Simulation summary

Zn$_2$SnGeAs$_4$ (I$\bar{4}$)
functional: Boltzmann equation in r²SCAN
share of the lattice thermal conductivity that is tunnelling between modes at 300 K by the Boltzmann equation in r2SCAN: 0.76 %
ratio of the best direction's lattice thermal conductivity to the worst's at 300 K by the Boltzmann equation in r2SCAN: 1.04
lattice thermal conductivity in its worst direction at 300 K by the Boltzmann equation in r2SCAN: 15.49 W/(m K)
mean width of the phonons, as a share of their frequency, at 300 K by the Boltzmann equation in r2SCAN: 0.87 %
mean lattice thermal conductivity in r2SCAN at 300 K: 15.7 W/(m K)

Cd3BeS4 (I-42m)
functional: Boltzmann equation in the hybrid HSE06
share of the lattice thermal conductivity that is tunnelling between modes at 300 K by the Boltzmann equation in HSE06: 1.23 %
ratio of the lattice thermal conductivity in HSE06 at 300 K in the best direction to that in the worst: 1.1
lattice thermal conductivity in HSE06 at 300 K in the worst direction: 6.99 W/(m K)
mean width of the phonons, as a share of their frequency, in HSE06 at 300 K: 1.2 %
mean lattice thermal conductivity at 300 K by the Boltzmann equation in HSE06: 7.44 W/(m K)

discandium carbide (P$\bar{3}$m1)
functional: r2SCAN
formation energy: -0.5 eV/atom

κ-aluminum oxide
functional: HSE06
calculated least direct gap: 7.00 eV
lab value: Al2O3 (α, R-3c): band gap 8.8 eV (300 K)

Ba$_2$Nb$_5$O$_9$ (P4/mmm)
functional: anisotropic Eliashberg theory in r²SCAN
superconducting temperature by anisotropic Eliashberg theory in r2SCAN, with any correction for spin-orbit coupling: 1.7 K

Ga4S (I4/m), (101) surface
functional: r²SCAN+rVV10
remark: perhaps lowered by a distortion
surface energy: 0.0 J/m2

GdMn$_3$V$_4$O$_{12}$ (Im$\bar{3}$)
functional: r²SCAN+U
formation energy: -2.5 eV/atom

LaZnSbO (P4/nmm)
functional: r²SCAN+rVV10
volume: 21 Å³/atom

TlHClF (Ima2), (112) facet
functional: r²SCAN+rVV10
surface energy: 0.3 J/m2

CsBa2Cr2F11 (I4/mmm)
functional: r²SCAN+U
density: 4.34 g/cm³
energy above competing phases: -5 meV/atom

ErSiO (R$\bar{3}$m)
functional: r²SCAN+rVV10
density: 7.08 g/cm³
energy above competing phases: -4 meV/atom

AgMg$_2$GaTe$_4$ (I$\bar{4}$2m)
functional: an optimally tuned hybrid (PBE-based, with a spin-orbit correction)
calculated excess of the least direct gap over the band gap, by the optimally tuned hybrid: 0.00 eV

Ag$_4$(SO$_4$)Te (P2$_1$3)
functional: r²SCAN+rVV10
largest acousto-optic figure of merit for longitudinal sound: 17.42 10⁻¹⁵ s³/kg
largest Brillouin figure n⁷p²/ρv: 513.7 10⁻⁹ m² s/kg
change of the mean refractive index with pressure: 12.06 10⁻³ per GPa
largest stress-optic coefficient: 26.1 per TPa

Mg$_2$ZnTe$_3$ (Cc), gap: HSE06, wavelength: 440, thickness: 500
functional: r2SCAN
calculated Kane energy of the transition across the least direct gap: 12.68 eV

olivine-type CaMgGeO$_4$
functional: derived from AMSET without the carriers' screening of phonons (r²SCAN's bands fitted to HSE06's, with spin-orbit coupling), and from the phonons' Boltzmann equation (r²SCAN+rVV10)
peak figure of merit with holes at 300 K for the calculated lattice: 0.0092

CdGa$_4$As$_4$S (R3m)
functional: r²SCAN+rVV10
magnetic moment: 0.0 μB/atom

CuAl$_2$AsSe$_2$ (I$\bar{4}$m2)
functional: Boltzmann equation in r²SCAN+rVV10
ratio of the best direction's lattice thermal conductivity to the worst's at 300 K by the Boltzmann equation in r2SCAN: 2.07
lattice thermal conductivity in its worst direction at 300 K by the Boltzmann equation in r2SCAN: 5.17 W/(m K)
mean width of the phonons, as a share of their frequency, in r2SCAN with dispersion forces at 300 K: 1.2 %
mean lattice thermal conductivity at 300 K by the Boltzmann equation in r2SCAN: 8.85 W/(m K)

TaNi$_2$ (I4/mmm)
functional: r2SCAN
width of the hyperbolic range of photon energy: 0.00 eV
chroma C*: 6
lightness L*: 77
redness a*: 1
yellowness b*: -6
least plasma energy over polarisations: 3.83 eV

Ca$_3$In (P6$_3$/m)
functional: r2SCAN
formation energy: -0.4 eV/atom

gadolinium tungstate (C2/c), temperature: 300
functional: r2SCAN
share of the heat-carrying phonons' scattering that is by four-phonon collisions at 300 K by the Boltzmann equation in r2SCAN: 6.9 %
free path beyond which half of the heat is carried at 300 K by the Boltzmann equation in r2SCAN: 22.0 nm

FeB-type hafnium monosilicide (Pnma), (001) facet
functional: r2SCAN
work function: 3.7 eV

YFeO3 (R-3c)
functional: r²SCAN+U
magnetic moment: 0.0 μB/atom

AgCuCdSiS$_4$ (I$\bar{4}$)
functional: r2SCAN
volume: 21 Å³/atom

Zr$_9$Co$_7$In$_{14}$ (Fm$\bar{3}$m), (111) facet
functional: r2SCAN
surface energy: 1.1 J/m2

Zn$_3$BeTe$_4$ (I$\bar{4}$2m)
functional: r²SCAN0, of the electrons alone, at long wavelengths
birefringence: 0.007
refractive index: 2.604

Cu$_2$HgSiSeS$_3$ (Pmn2$_1$)
functional: r²SCANh
electronic permittivity: 7.40
lowest optical vibration at Γ: 32 cm⁻¹
highest vibration at Γ, with the longitudinal shift: 536 cm⁻¹

Ni$_3$Sb$_2$Te$_2$ (Cm)
functional: r²SCAN+rVV10, from the Fermi surface
mean plasma frequency: 4.31 eV

TlCoTe2 (P-3m1)
functional: r²SCAN+rVV10
shear modulus: 26 GPa
Young's modulus: 68 GPa

rutile chromium dioxide
functional: r²SCAN+U
density: 4.90 g/cm³
energy above competing phases: -26 meV/atom
states at Fermi level: 0.14 per eV per atom
lab value: density 4.89 g/cm³ (tetragonal, 298 K)

cuprous telluride (C2/m)
functional: r²SCAN+rVV10
volume: 19 Å³/atom

Y6MoO12 (R-3), temperature: 300
functional: HSE06
lattice thermal conductivity along c at 300 K by the Boltzmann equation in HSE06: 3.76 W/(m K)

CdGa$_4$Sb$_4$Se (R3m)
functional: HSE06 with spin-orbit coupling where it matters, over all directions
electron effective mass: 0.05 m_e